{"compound": "MgAl2O4 spinel", "system": "chromium at the magnesium position", "method": "HSE06", "remark": "this method missed its lab check", "minimum stable charge state [e]": -1}
{"compound": "2H-WSe2", "space_group": "P63/mmc", "system": "titanium at the tungsten position", "method": "r2SCAN+rVV10 with HSE06 band edges", "remark": "this method missed its lab check", "minimum stable charge state [e]": -2}
{"compound": "monoclinic As2Se3", "system": "boron at the arsenic position, 4e site, 3-fold Se coordination, ⟨d⟩ = 2.42 Å", "method": "HSE06", "remark": "a further charge may be stable; a charge may not be stable; a lower state may be missing", "minimum stable charge state [e]": -2}
{"compound": "monoclinic ZrO2", "system": "germanium at the zirconium position", "method": "r2SCAN with HSE06 band edges", "remark": "a further charge may be stable", "minimum stable charge state [e]": -2}
{"compound": "monoclinic HfO2", "space_group": "P21/c", "system": "interstitial iron atom", "method": "HSE06", "remark": "a lower state may be missing; a charge may not be stable; this method missed its lab check", "minimum stable charge state [e]": -2}
{"compound": "ordered inverse spinel Zn2SnO4", "space_group": "P4122", "system": "interstitial chlorine atom", "method": "HSE06", "remark": "a lower state may be missing; a further charge may be stable; this method missed its lab check", "minimum stable charge state [e]": -1}
{"compound": "YAG (Y3Al5O12)", "space_group": "Ia-3d", "system": "titanium at the aluminum position, Wyckoff 16a site, 6-fold coordinated by O, mean neighbour distance 1.92 Å", "method": "r2SCAN with HSE06 band edges", "remark": "the carriers may be the host's own; a charge may not be stable; this method missed its lab check", "minimum stable charge state [e]": -1}
{"compound": "4H-SiC", "system": "erbium at the carbon position, Wyckoff 2a site, 4-fold coordinated by Si, mean neighbour distance 1.89 Å", "method": "HSE06", "remark": "a further charge may be stable; not checked against measurements", "minimum stable charge state [e]": -1}
{"compound": "InAl7N8", "space_group": "Cm", "system": "Bi on Al's site, an ordered alloy, on the 2a site with 4 N neighbours at a mean 1.91 Å", "method": "r2SCAN with HSE06 band edges", "remark": "a charge may not be stable", "minimum stable charge state [e]": -1}
{"compound": "B-Ta2O5", "space_group": "C2/c", "system": "Si on O's site, on the 4e site with 2 Ta neighbours at a mean 1.91 Å", "method": "HSE06", "remark": "a charge may not be stable; a further charge may be stable", "minimum stable charge state [e]": -2}
{"compound": "alpha-As2Te3", "space_group": "C2/m", "system": "interstitial C", "method": "r2SCAN+rVV10 with HSE06 band edges", "remark": "a further charge may be stable; a lower state may be missing; this method missed its lab check", "minimum stable charge state [e]": 0.00}
{"compound": "MgO", "space_group": "Fm-3m", "system": "interstitial Mn", "method": "r2SCAN with HSE06 band edges", "remark": "a lower state may be missing; a further charge may be stable", "minimum stable charge state [e]": 0.00}
{"compound": "alpha-Si3N4", "system": "rhenium at the silicon position, Wyckoff 6c, CN = 4 (N), d_avg = 1.74 Å", "method": "DD-RSH-CAM", "remark": "the carriers may be the host's own; a charge may not be stable", "minimum stable charge state [e]": -5}
{"compound": "hexagonal La2O3", "system": "interstitial nitrogen atom", "method": "DD-RSH-CAM", "remark": "a lower state may be missing; the guest may have taken a host atom's site; a further charge may be stable; this method missed its lab check", "minimum stable charge state [e]": -3}
{"compound": "wurtzite AlN", "space_group": "P63mc", "system": "rhenium at the aluminum position", "method": "HSE06", "minimum stable charge state [e]": -2}
{"compound": "2H-MoS2", "space_group": "P63/mmc", "system": "In on Mo's site", "method": "r2SCAN+rVV10 with HSE06 band edges", "remark": "this method missed its lab check", "minimum stable charge state [e]": -2}